With LAK + Boltzmann transport with a constant mean free path, we obtain for BaOs2P2 (I4/mmm) (r2SCAN structure) (remark: the same calculation in r2SCAN missed its lab check; so anisotropic that a polycrystal's value can lie far from the mean) an ordinary RH at 295 K (H ∥ a, low-field limit, negative if electron-like) of 3.28 ×10⁻¹⁰ m³/C, a low-field ordinary Hall coefficient RH at 295 K for B ∥ c of -0.565 ×10⁻¹⁰ m³/C and a direction-averaged ordinary low-field Hall coefficient RH at 295 K (negative for electrons) of 2.00 ×10⁻¹⁰ m³/C.
With r2SCAN with spin–orbit coupling + Boltzmann transport with a constant mean free path, we obtain for ZrGa2 (No. 65) (r2SCAN-relaxed structure, a < c < b) (remark: the same calculation in r2SCAN missed its lab check; a component's sign depends on the scattering that is assumed) an ordinary RH at 295 K (H ∥ a, low-field limit, negative if electron-like) of 1.71 ×10⁻¹⁰ m³/C, an ordinary low-field Hall coefficient RH for B ∥ b at 295 K (negative for electrons) of 6.69 ×10⁻¹⁰ m³/C, a low-field ordinary Hall coefficient RH at 295 K for B ∥ c of 3.74 ×10⁻¹⁰ m³/C and a direction-averaged ordinary low-field Hall coefficient RH at 295 K (negative for electrons) of 4.05 ×10⁻¹⁰ m³/C.
Calculations on RuAl2 (No. 139) (at the r2SCAN equilibrium geometry) with r2SCAN + Boltzmann transport with a constant relaxation time (remark: this method missed its lab check on Hall coefficients for a constant mean free path; its Fermi surface is small, so slight doping could change this greatly; it has a gap, or nearly one, in some functional, so may be no metal) yield an ordinary RH at 295 K (H ∥ a, low-field limit, negative if electron-like) of 832 ×10⁻¹⁰ m³/C, a low-field ordinary Hall coefficient RH at 295 K for B ∥ c of 581 ×10⁻¹⁰ m³/C and a direction-averaged ordinary low-field Hall coefficient RH at 295 K (negative for electrons) of 748 ×10⁻¹⁰ m³/C.
With PBEsol + Boltzmann transport with a constant relaxation time, we obtain for orthorhombic BaNi2P4 (structure optimized with r2SCAN, axes chosen so that c > b > a) (remark: the same calculation in r2SCAN missed its lab check on Hall coefficients for a constant mean free path) an ordinary RH at 295 K (H ∥ a, low-field limit, negative if electron-like) of 2.31 ×10⁻¹⁰ m³/C, an ordinary low-field Hall coefficient RH for B ∥ b at 295 K (negative for electrons) of 6.01 ×10⁻¹⁰ m³/C, a low-field ordinary Hall coefficient RH at 295 K for B ∥ c of 1.30 ×10⁻¹⁰ m³/C and a direction-averaged ordinary low-field Hall coefficient RH at 295 K (negative for electrons) of 3.21 ×10⁻¹⁰ m³/C.
With r2SCAN + Boltzmann transport with a constant mean free path, we obtain for FeB-type YNi (No. 62) (r²SCAN geometry, b < c < a setting) (remark: this method missed its lab check; a component's sign depends on the scattering that is assumed; the bands' parts of the mean Hall coefficient nearly cancel, so unequal scattering could change even its sign; so anisotropic that a polycrystal's value can lie far from the mean) an ordinary RH at 295 K (H ∥ a, low-field limit, negative if electron-like) of -0.467 ×10⁻¹⁰ m³/C, an ordinary low-field Hall coefficient RH for B ∥ b at 295 K (negative for electrons) of -0.723 ×10⁻¹⁰ m³/C, a low-field ordinary Hall coefficient RH at 295 K for B ∥ c of 1.56 ×10⁻¹⁰ m³/C and a direction-averaged ordinary low-field Hall coefficient RH at 295 K (negative for electrons) of 0.123 ×10⁻¹⁰ m³/C.
With r2SCAN with spin–orbit coupling + Boltzmann transport with a constant mean free path, we obtain for Zr3Hg (No. 223) (at the r2SCAN equilibrium geometry) (remark: the same calculation in r2SCAN missed its lab check) an ordinary Hall coefficient R0 in the weak-field limit at 295 K (negative for electron-like carriers) of 2.77 ×10⁻¹⁰ m³/C.
Calculations on Ni2ZrSn (No. 225) (at the r2SCAN equilibrium geometry) with LAK + Boltzmann transport with a constant relaxation time (remark: the same calculation in r2SCAN missed its lab check on Hall coefficients for a constant mean free path) yield an ordinary Hall coefficient R0 in the weak-field limit at 295 K (negative for electron-like carriers) of 2.07 ×10⁻¹⁰ m³/C.
With r2SCAN + Boltzmann transport with a constant relaxation time, we obtain for OsSi (Pm-3m) (r2SCAN structure) (remark: this method missed its lab check on Hall coefficients for a constant mean free path; the mean Hall coefficient's sign depends on the scattering that is assumed) an ordinary Hall coefficient R0 in the weak-field limit at 295 K (negative for electron-like carriers) of -0.020 ×10⁻¹⁰ m³/C.